Relaxed structures from a DFT study of perovskite KNbO3; (110) film at 0% biaxial strain

They can include metastable forms, forms that only their symmetry keeps from distorting, and reference structures, such as a clean host or a free molecule. Many lattices were held, and may come from another functional. Learned potentials proposed many of the starting structures, and made any amorphous part.

A crystal, started in the perovskite structure (4 K, 4 Nb and 12 O atoms), relaxed in PBEsol while clamped as a (110) film:
20
Lattice="4.0054 0.0017 -4.012 4.0054 0.0017 3.9975 -0.0013 -8.0129 0.0145" pbc="T T T"
O 3.976 -6.024 -2.015
O 5.985 -4.026 -2.023
O 3.977 -2.017 -2.022
O 5.986 -0.02 -2.03
K 4.04 -7.968 -0.068
K 4.041 -3.962 -0.075
O 1.979 -6.025 -0.004
O 5.984 -6.023 -0.011
O 1.98 -2.019 -0.011
O 5.985 -2.017 -0.018
Nb 2.08 -5.923 1.892
Nb 6.085 -5.921 1.885
Nb 2.081 -1.916 1.885
Nb 6.086 -1.915 1.878
O 3.976 -6.024 1.99
O 5.985 -4.026 1.982
O 3.977 -2.017 1.982
O 5.986 -0.02 1.975
K 4.04 -7.968 3.937
K 4.041 -3.962 3.929

A crystal, started in the perovskite structure (4 K, 4 Nb and 12 O atoms), relaxed in r2SCAN+rVV10 while clamped as a (110) film:
20
Lattice="4.0077 0.0023 -4.0154 4.0077 0.0023 3.9986 -0.0015 -8.0185 0.0168" pbc="T T T"
O 3.977 -6.028 -2.016
O 5.989 -4.03 -2.025
O 3.977 -2.018 -2.024
O 5.99 -0.021 -2.033
K 4.041 -7.974 -0.066
K 4.042 -3.965 -0.074
O 1.98 -6.029 -0.001
O 5.988 -6.027 -0.009
O 1.981 -2.02 -0.009
O 5.989 -2.018 -0.018
Nb 2.084 -5.924 1.892
Nb 6.091 -5.922 1.883
Nb 2.084 -1.915 1.883
Nb 6.092 -1.912 1.875
O 3.977 -6.028 1.991
O 5.989 -4.03 1.982
O 3.977 -2.018 1.983
O 5.99 -0.021 1.974
K 4.041 -7.974 3.941
K 4.042 -3.965 3.933

A crystal, started in the perovskite structure (KNbO3), relaxed in LDA while clamped as a (110) film:
{"group": "Cm", "cell": {"a": 5.608, "b": 5.606, "c": 3.964, "beta": 90.07}, "sites": [["K", "2a", 0.4921, 0.5, 0.0176], ["Nb", "2a", 0.4844, 0, 0.5253], ["O", "2a", 0.0048, 0.5, 0.0061], ["O", "4b", 0.2542, 0.2505, 0.505]]}
